Computed values

In₅N₂P₂As (space group I-4m2, no. 119), (100) surface, thickness t = 7.9 Å; LDA; work function φ 4.9 eV
PdNiGe2 (space group Pmn21), (100) surface, 5.3 Å film; r²SCAN; work function φ 4.4 eV
Rh₃Si₂, (0001) surface slab, ≈10 Å thick, Rh → Ni substitution at the outermost Rh sites; GGA-PBEsol; work function φ 4.6 eV
Heusler ZrCo₂Sn, (110) surface, thickness t = 4.4 Å; GGA-PBEsol; work function φ 3.8 eV
hexagonal chromium disilicide, (0001) surface, thickness t = 4.2 Å; optB86b-vdW; work function φ 4.7 eV; vs observed: CrSi2 (P6222): work function = 3.9 eV (approximate mid-value of reported values)
MoSeTe (space group Pm, no. 6), 2D sheet, 2L; PBE+D3(BJ) (remark: doubtful); work function φ 4.7 eV
HfVGe, (001) surface slab, ~7 Å thick, indexed on the ordered crystal's axes; GGA-PBE; work function φ 3.2 eV
Fe₃Ge (space group Pm-3m, no. 221), (111) surface, thickness t = 8.3 Å; GGA-PBEsol; work function φ 4.8 eV
ZrTiSe₄ (space group P2/m, no. 10), 2D sheet, 3L; PBE+SOC; work function φ 5.4 eV
B19 WIr (space group Pmma), (001) surface, 19.4 Å film; r²SCAN; work function φ 5.1 eV
TaNbC2 (space group P-6m2), (11-20) surface, 3.7 Å film; GGA-PBEsol (remark: doubtful: the k-mesh, or the interpolation on it, may be too coarse); work function φ 4.0 eV
Sn₂SSe (space group R-3m, no. 166), (11-20) surface, thickness t = 6.2 Å; optB88-vdW; work function φ 4.2 eV
ZrWC₂, (11-20) surface slab, ~9 Å thick, indexed on the ordered crystal's axes, outermost W replaced by Ta; GGA-PBEsol; work function φ 3.7 eV
LiGa₃ (space group Pm-3m, no. 221), (111) surface, thickness t = 9.3 Å; SCAN; work function φ 4.1 eV
TiSSe, P substituting for Se in a sheet, 1 in 12; GGA-PBE; work function φ 5.7 eV
galena (lead(II) sulfide), (110) surface, thickness t = 6.3 Å; GGA-PBEsol; work function φ 4.3 eV; vs observed: PbS (Fm-3m): work function = 4.8 eV